tetragonal Ba2 F3 N3 Zr2 (No. 99), -0.5% biaxial strain in the (001) plane / PBE / strain normal to the (001) plane: 0.598 %
tetragonal Cr1 N3 Nb1 Zr1 (No. 107), -0.5% biaxial strain in the (001) plane / PBE / strain normal to the (001) plane: 0.367 %
tetragonal Nb1 O6 Sr2 V1 (No. 123), -1.5% biaxial strain in the (001) plane / PBE / strain normal to the (001) plane: 0.910 %
ThCr2Si2-type LaPd2As2, +1.5% biaxial strain in the (001) plane / r2SCAN / strain normal to the (001) plane: -1.784 %
tetragonal Co9 Nb1 Ta1 Ti1 (No. 99), +2% biaxial strain in the (001) plane / PBE / strain normal to the (001) plane: -1.932 %
tetragonal Al2 La1 O6 Y1 (No. 121), -1.5% biaxial strain in the (001) plane / PBE / strain normal to the (001) plane: 1.171 %
Sr2HfSnO6 (P4/m), -1% biaxial strain in the (001) plane / PBEsol / strain normal to the (001) plane: 0.597 %
tetragonal N5 Ti3 Zr2 (No. 139), -0.75% biaxial strain in the (001) plane / PBEsol / strain normal to the (001) plane: 0.326 %
Ba2FeTaO6 (P4/mmm), -1% biaxial strain in the (001) plane / PBE (remark: not the ground state) / strain normal to the (001) plane: 1.122 %
tetragonal Hf1 N4 Ti3 (No. 123), +0.5% biaxial strain in the (001) plane / PBE / strain normal to the (001) plane: -0.205 %
tetragonal Hf1 O8 Zr3 (No. 115), +1.6% biaxial strain in the (001) plane / PBE / strain normal to the (001) plane: -0.584 %
tetragonal Pb1 Se2 Sn3 Te2 (No. 139), -3% biaxial strain in the (001) plane / LDA / strain normal to the (001) plane: 0.247 %
tetragonal Co1 Ir1 Ni1 Si6 (No. 107), -3% biaxial strain in the (001) plane / PBE / strain normal to the (001) plane: 3.979 %
CsRbCl2 (P4/mmm), +1% biaxial strain in the (001) plane / PBE / strain normal to the (001) plane: -0.285 %
Ba2InNbO6 (P4/mmm), +1% biaxial strain in the (001) plane / PBE / strain normal to the (001) plane: -0.722 %
Ru3AuAlB7 (Pm), +1% biaxial strain in the (001) plane / PBEsol (remark: doubtful) / strain normal to the (001) plane: -1.526 %
FePt4Co3 (P-4m2), -0.75% biaxial strain in the (001) plane / PBEsol / strain normal to the (001) plane: 0.857 %
chalcopyrite CuInSe2 (I-42d), +2% biaxial strain in the (001) plane / PBE / strain normal to the (001) plane: -2.548 %
orthorhombic Nb2 O8 Ta1 V1 (No. 35), -1.5% biaxial strain in the (001) plane / r2SCAN / strain normal to the (001) plane: 1.450 %
kesterite Cu2ZnSnSe4 (I-4), +1.2% biaxial strain in the (001) plane / PBEsol / strain normal to the (001) plane: -1.547 %
TiPd2Zn (P4/mmm), +2% biaxial strain in the (001) plane / PBEsol / strain normal to the (001) plane: -1.624 %
tetragonal Mo2N, -0.5% biaxial strain in the (001) plane / PBEsol / strain normal to the (001) plane: 0.516 %
tetragonal H8 In1 N4 Rb1 (No. 85), +1.5% biaxial strain in the (001) plane / PBEsol / strain normal to the (001) plane: -1.171 %
tetragonal C2 Ni3 Ru3 Sc2 (No. 115), -2% biaxial strain in the (001) plane / PBE / strain normal to the (001) plane: 1.768 %
tetragonal Ag1 Mn3 N1 (No. 115), +2% biaxial strain in the (001) plane / PBEsol / strain normal to the (001) plane: -1.088 %
tetragonal Cu1 Gd2 O4 (No. 139), -3% biaxial strain in the (001) plane / PBE / strain normal to the (001) plane: 1.632 %
Fe3Co2Mn (P4/mmm), -3% biaxial strain in the (001) plane / PBE / strain normal to the (001) plane: 3.926 %
tetragonal F2 H1 In1 (No. 123), -1.6% biaxial strain in the (001) plane / PBEsol / strain normal to the (001) plane: 0.405 %
tetragonal Hf1 Nb1 O8 Zr2 (No. 115), -0.75% biaxial strain in the (001) plane / PBE / strain normal to the (001) plane: 0.370 %
tetragonal Ge5 N8 Si1 (No. 82), -2% biaxial strain in the (001) plane / PBE / strain normal to the (001) plane: 2.209 %
tetragonal Al1 Mn1 Ru2 (No. 139), -2% biaxial strain in the (001) plane / PBEsol / strain normal to the (001) plane: 1.897 %
Ta5Ge3 (I4/mcm), +1% biaxial strain in the (001) plane / r2SCAN / strain normal to the (001) plane: -0.823 %